compound, case, functional, remark, result
bare TiN(100), "reaction [CH3O3S]* + Mo(CO)6 → [CH3O3S]Mo(CO)5* + CO at a full inhibitor layer of methanesulfonic acid (bound by MeSO3H → CH3SO3* + ½ H2; 5.6 per nm²), 1.78 nm² cell, gas at 10 Pa", transition-state theory on optB88-vdW//r²SCAN+rVV10, not checked against measurements; with estimated vibrations, "Arrhenius activation energy at 250 °C, relative to the adsorbed state 1.36 eV; base-10 logarithm of the unimolecular rate constant from the adsorbed state in s⁻¹ at 250 °C -2.5; common logarithm of the rate coefficient for the reverse process (per second) at 250 °C 9.5; lg of the reactive collision probability at the surface at 250 °C -15.5"
amorphous HfO2 with 6.7 OH per nm², "reaction SiH3(nBu) → SiH2(nBu)* + H* (with one of the surface's OH pulled off it and onto the Si in the product's settled form, so that the unit has no bond to the surface; SiH3(nBu) = butylsilane), 1.19 nm² cell, gas at 10 Pa", transition-state theory on optB88-vdW//r²SCAN+rVV10, "r2SCAN+rVV10 missed its lab check on sticking probabilities; a product has no bond to the surface, and might desorb; one patch of a glass that a learned potential made; the product can fall back, so it assumes a further step that takes 1 s; with estimated vibrations", "log10(r_net / s⁻¹) per site at 150 °C, competing reactions neglected -11.5; log10(r_net / s⁻¹) per site at 250 °C, competing reactions neglected -12.3; log10(r_net / s⁻¹) per site at 350 °C, competing reactions neglected -12.8; log10(r_net / s⁻¹) per site at 450 °C, competing reactions neglected -13.1"